crystal & symmetry & case & functional & result \\
\hline
hexagonal GaYO3 & P6_3cm & substitutional copper on the gallium site, site fraction 1/6 & HSE06 & calculated maximum bandgap in the neighbourhood of the Fermi energy 2.502 eV; calculated ε(lowest unoccupied) − ε(highest occupied) 2.246 eV \\
MgSb4Te7 & P-3m1 & neutral magnesium monovacancy, supercell of 48 atoms & r²SCANh & calculated maximum bandgap in the neighbourhood of the Fermi energy 0.383 eV \\